First-principles data

RPBE on r2SCAN+rVV10 geometries gives Ru single atom on pristine 1T-phase HfS<sub>2</sub> monolayer, free-standing (remark: the same calculation in r2SCAN+rVV10 missed its lab check) a binding energy at the global-minimum site with respect to the free atom, positive if bound of 3.97 eV and an energy at the top of the pass-through barrier, relative to the atom far from the sheet of -1.68 eV.
a collision-limit estimate on ωB97M-V//PBE0-D3(BJ) predicts that the gas-phase reaction Hf(NH2)3(NMe2) → Hf(NH2)2(NMe2) + NH2 (remark: not checked against measurements; a structure keeps a stray imaginary mode) has a log10(k∞,max/s⁻¹) at 200 °C of -30.8, a log10(k∞,max/s⁻¹) at 300 °C of -22.3 and a log10(k∞,max/s⁻¹) at 400 °C of -16.4.
hybrid DFT (HSE06) predicts that regular bond between two silicon atoms near the Si(001)/SiO<sub>2</sub> interface (0.2 Å into the amorphous SiO2 from interface 2, total charge 0, reaction: Si-Si + H2 → Si-H + H-Si) (remark: one path at one site in one model; not checked against measurements) has an E<sub>IS</sub> relative to neutral site + H<sub>2</sub>(g) of 0.40 eV and an energy of the final state with respect to the neutral site plus free H<sub>2</sub> of 0.68 eV.
ωB97M-V/SMD//B3LYP-D4 gives the aqueous cleavage of the Si-P bond of SiH2(OH)-PH2 (a cluster model of phosphorus-doped silicon) by water (3 further explicit waters, in pure water, associative path) (remark: this method missed its lab check) an electronic complexation energy (reactant complex minus separated reactants) of -24.8 kJ mol⁻¹, an electronic energy change from the isolated reactants to the first TS (silicon–oxygen bond formation and 3 hydrogen transfers) of 47.8 kJ mol⁻¹, an adduct-intermediate electronic energy measured from the reactants at infinite separation of 31.4 kJ mol⁻¹, an electronic energy change from the separated reactants to the second transition state, in which the Si–P bond is cleaved and 3 H transfers take place of 66.1 kJ mol⁻¹ and a product complex (PC) electronic energy relative to infinitely separated reactants of -97.3 kJ mol⁻¹.
scalar-relativistic LDA gives the rubidium–tellurium neutral-atom pair in isolation (lowest-lying state found, classical elastic scattering, repulsive part of the interaction, vs. relative kinetic energy) (remark: not checked against measurements) a momentum-transfer cross section at 100 eV of 5.55 Å², a momentum-transfer cross section at 300 eV of 3.39 Å², a momentum-transfer cross section at 1000 eV of 1.85 Å² and a momentum-transfer cross section at 3000 eV of 0.969 Å².
ωB97M-V//r2SCAN+rVV10 predicts that the etch reaction TiO2(s) + 4 Hhfac(g) → Ti(hfac)4(g) + 2 H2O(g) of bulk TiO2 (I41/amd) (remark: only r2SCAN+rVV10 has a lab check's verdict) has an overall reaction energy per atom removed of 0.11 eV.
optB88-vdW//r2SCAN+rVV10 predicts that the reaction [C3H7O]* + HfCl4 → Cl* + [C3H7O]HfCl3* at a full inhibitor layer of isopropanol (bound by iPrOH → C3H7O* + ½ H2; 3.8 per nm²), less one molecule per cell, on bare Ru(0001) (1.57 nm² cell) (remark: not checked against measurements) has a reaction energy from the separated reactants to the adsorbed products of -2.78 eV.
DFT (r2SCAN) gives an extra Ir atom in amorphous Ru72B28 (relaxed from the largest voids, mean over sites) (remark: this method missed its lab check; a learned potential made the glass; single hops understate the barrier to diffusion) a minimum migration energy for one hop of 1.91 eV.
LAK on r2SCAN geometries predicts that a Ga atom (bonded to 4 O; 2.66 Å from the defect) at an O vacancy holding two H (charge 0; as two H on metals; the missing O was bonded to 2 In, 1 Ga and 1 Zn; nearest metals Ga at 1.7 Å, Zn at 2.1 Å, In at 2.5 Å, In at 2.8 Å and Ga at 2.9 Å) in amorphous InGaZnO<sub>4</sub> with a low mass density of 5.53 g cm⁻³ (remark: such values missed their lab check; a learned potential made the glass) has a nuclear quadrupole coupling constant C_Q of ⁷¹Ga of 16.0 MHz.
DFT (LDA) gives Mn at the Σ13 (431)[-111] symmetric tilt grain boundary in fcc Cu (substituting for Cu, 3.07 solute atoms per nm²) a magnetic moment at the Mn solute site of 3.75 μB.
binary-encounter-Bethe (BEB) theory on Hartree-Fock orbitals with an ωB97M-V threshold gives gaseous c-C4F6 (name: hexafluorocyclobutene) (remark: not checked against measurements) an electron ionization (EI) cross-section peak energy of 120 eV.
r2SCAN+rVV10 predicts that a freestanding corundum-type Al<sub>2</sub>O<sub>3</sub> (α phase, R-3c) nanosheet with (11-20) faces and a thickness of 10 cation layers (Miller indices referred to a 4.8 × 4.8 × 13.0 Å cell, clean surface) (remark: not checked against measurements) has a mean bond distance from surface O to its 2 nearest-neighbor cations of 1.72 angstrom, an average Bader charge on surface O atoms bonded to 2 cations of -1.62 e, a mean bond distance from surface O to its 3 nearest-neighbor cations of 1.84 angstrom, an average Bader charge on surface O atoms bonded to 3 cations of -1.65 e, a mean bond distance from surface O to its 4 nearest-neighbor cations of 1.96 angstrom and an average Bader charge on surface O atoms bonded to 4 cations of -1.68 e.
rev-vdW-DF2 predicts that the reaction WOBr4* → WOBr3* + Br* on W(110) (remark: this method missed its lab check; no saddle, as the path falls straight to the products; a reactant or product has no intact minimum) has a maximum energy along the proposed reaction path, relative to the gas-phase reactant of -5.42 eV.
HSE06 on r2SCAN geometries predicts that an O atom (bonded to 3 In; 2.96 Å from the defect) at an O vacancy (charge 0; the missing O was bonded to 4 In; nearest metals In at 1.9 Å, In at 2.1 Å, In at 2.3 Å, In at 3.0 Å and Ga at 3.2 Å) in amorphous In-Ga oxide (In:Ga = 3:1) (remark: such values missed their lab check; a learned potential made the glass; it may ionize in a larger cell) has a C_Q (e²qQ/h) of ¹⁷O of 5.19 MHz.
r2SCAN+rVV10//rev-vdW-DF2 gives CH<sub>2</sub>CHCH<sub>2</sub>O adsorbed on the Rh(111) surface (remark: the same calculation in rev-vdW-DF2 missed its lab check; the slab's lower magnetic state isn't used) a formation energy relative to CH<sub>4</sub>(g), H<sub>2</sub>O(g) and H<sub>2</sub>(g) of 2.73 eV.
r2SCAN+rVV10 predicts that (cyclopentadienyl)tris(dimethylamido)hafnium adsorbed on a full inhibitor layer of ethanethiol (bound by EtSH + OH* → C2H5S* + H2O; 3.3 per nm²) on amorphous HfO<sub>2</sub> film surface with an areal OH density of 6.7/nm² (lateral cell area: 1.19 nm²) (remark: one patch of a glass that a learned potential made) has a d<sub>min</sub>(Hf_molecule–H_inhibitor) of 2.89 angstrom, a Δz of the precursor's Hf from the undisturbed layer's top heavy atom, positive above it of 1.8 angstrom and a net Bader charge of the adsorbed molecule of 0.03 e.